| Compound | Symmetry | Case | Method | Lattice thermal conductivity [W/m-K] | Isotopically pure κ_ph [W/m-K] | Lattice thermal conductivity including grain-boundary scattering (100 nm grains) [W/m-K] | Thermal diffusivity of the lattice [mm²/s] | Constant-volume heat capacity [MJ/(m³ K)] | Heat-capacity-weighted anharmonic linewidth-to-frequency ratio in percent |
|---|---|---|---|---|---|---|---|---|---|
| B20 CoSi | P2_13 | at 600 K | r2SCAN | 7.3 | 7.3 | 5.9 | 1.9 | 3.77 | 1.6 |